compound, space group, system, method, strain energy [meV/atom], applied uniaxial stress (σ > 0 for tension) [GPa]
TiGeSe, P4/nmm, +1% uniaxial strain along [100], r²SCAN, 0.939, 1.861